AM05 gives Zn5CdSnO8 [Immm] (remark: doubtful: the cell and its end members may not have kept one structure) a ΔH_mix relative to Cd6SnO8 (Fm-3m) and Zn6SnO8 (Fm-3m) of 27.48 meV/atom.
r2SCAN+rVV10 predicts that a (110) slab of Y5NiAu4 [P4/mmm] (5.0 Å slab) has a mean density of states in a window of roughly ±0.2 eV centred on E_F of 0.953 states/eV per atom.
r2SCAN meta-GGA predicts that Cs3AgO [P63/mmc] has a volumetric mass density of 4.256 g/cm^3, a mean distance to the closest neighbouring atom of 3.073 Å, a cell parameter a of 8.091 Å, a unit-cell edge length c of 7.193 Å and an average distance from Ag to its 12 nearest neighbors of 4.211 Å.
DD-PBE0 predicts that breyite (CaSiO3) has a calculated maximum bandgap in the neighbourhood of the Fermi energy of 8.405 eV and a calculated electronic gap between occupied and empty levels of 8.405 eV.
r2SCAN meta-GGA gives a sheet of WMo4S10 [Cm] (2 layers) a calculated minimum direct band gap of 1.731 eV. In experiments on Mo0.8W0.2S2 (alloy, P63/mmc), the optical gap is 1.82 eV (monolayer, PL emission energy, photoluminescence).
PBEsol+SOC predicts that a (110) slab of CoPtSi [F-43m] (3.9 Å slab) has a mean density of states in a window of roughly ±0.2 eV centred on E_F of 1.082 states/eV per atom, a maximum local spin moment of 1.178 μ_B and a maximum absolute m_orb over all atomic sites of 0.110 μ_B.
HSE06 hybrid DFT predicts that an As-for-S substitution (site 2 of 2) in a sheet of Mo2S2SeTe (dopant: As, 25%) has a calculated maximum bandgap in the neighbourhood of the Fermi energy of 1.214 eV and a calculated electronic gap between occupied and empty levels of 0.000 eV.
HISS gives W substituting for Mo in Hf2MoO6 [P-1] (1 in 4) a net magnetic moment of the simulation cell (spin only) of 8 μ_B and a maximum local spin moment of 1.626 μ_B.
HSE06 hybrid DFT predicts that the neutral Sn vacancy in Zr4NiSn [P4/mcc] (24-atom cell, μ_i = μ_i(pure element)) (remark: doubtful: it includes the strain energy of another functional's geometry) has a defect formation energy of 2.30 eV.
optB88-vdW gives a (010) slab of Hf2N [Pnnm] (5.4 Å slab) a calculated bandgap energy of 0.00 eV.
HSE06 hybrid DFT gives a (100) slab of LiSrBi [Pnma] (4.0 Å slab) a mean distance to the closest neighbouring atom of 2.976 Å, a z_max − z_min of the slab's atomic positions of 3.008 Å and a shortest interatomic distance d_min of 2.846 Å.
r2SCAN meta-GGA gives Sn substituting for Si in SrSiO3 [Pm-3m] (1 in 8) a substitution energy of 3.03 eV.
r2SCAN meta-GGA gives La6PAs5 [C2/m] an E_f of -1.84 eV atom⁻¹.
rMS-RPBEl predicts that a P-for-N substitution in MnN [I4/mmm] (site fraction 1/16) (remark: doubtful) has a net magnetic moment of the simulation cell (spin only) of 0.321 μ_B.
PET-MAD-S 1.6 (machine-learned potential) gives AgTeCl5F [I4mm] a V/N of 30.2 A^3/atom.
HSE06 hybrid DFT gives a (100) slab of Cu5Ge [Cmmm] (3.6 Å slab) a work function φ of 4.30 eV.
HSE12 predicts that a (110) film of MgScGa (about 9 Å thick) has an ionisation energy of 4.26 eV.
HSE06@PBE predicts that a (110) slab of Cs2Te3 [Cmc21] (20.6 Å slab) has a calculated bandgap energy of 1.32 eV.
r2SCAN meta-GGA predicts that a (11-20) slab of Sc4Ag2CuAl [R-3m] (4.7 Å slab) has a mean density of states in a window of roughly ±0.2 eV centred on E_F of 1.135 states/eV per atom.
DFT (PBEsol) gives the (101) surface of Al4Si [I4/m] (13.5 Å film) (remark: doubtful) a mean density of states in a window of roughly ±0.2 eV centred on E_F of 0.371 states/eV per atom.
DFT (PBEsol) predicts that Se substituting for P in GaBP2 [P-4m2] (1 in 16) has a substitution energy of 1.03 eV.
DFT (PBEsol) gives LiAg4Zn4 [I4/mmm] a V/N of 14.9 A^3/atom.
r2SCAN meta-GGA predicts that TiNb5Co3Ni3 [Imm2] has an average distance from Ni to its 13 nearest neighbors of 2.742 Å.
v2-sregTM predicts that a (10-10) slab of Mg3PtAl3Ge2 [P-62m] (17.5 Å slab) has a mean density of states in a window of roughly ±0.2 eV centred on E_F of 0.247 states/eV per atom.